Q: What does r2SCAN+rVV10 give for S2TeTl2 (Cmc2_1, no. 36)?
A: The εs is 32.8.

Task: estimate the r2SCAN result for AuTeTl (P2_13, no. 198).
Answer: εs 30.9

Task: estimate the r2SCAN+rVV10 result for MoO2Cl2·H2O (Pmn21).
Answer: εs 6.2

Task: estimate the r2SCAN result for Sc8O11 (P-1).
Answer: εs 17.2

Q: What does r2SCAN+rVV10 give for lithium sulfocyanate (LiSCN) (C2/m, no. 12)?
A: The εs is 4.4.

Q: What does r2SCAN+rVV10 give for BBr4Na (I4_1/a, no. 88)?
A: The εs is 6.6.

Q: What does r2SCAN+rVV10 give for Ca5MgP4 (Pnma, no. 62)?
A: The εs is 16.0.

Q: What does r2SCAN give for selenious anhydride (SeO2) (Pmc2_1, no. 26)?
A: The εs is 7.5.

Task: estimate the r2SCAN result for Ba2HfO4 (I4/mmm).
Answer: εs 29.1

Q: What does HSE06 give for Sc(CO3)F (Pmma)?
A: The εs is 8.5.

Q: What does PBEsol give for Bi2F7Rb (Pmmn, no. 59)?
A: The εs is 17.7.

Task: estimate the r2SCAN+rVV10 result for Ni2S3Tl (P-3m1, no. 164).
Answer: εs 30.5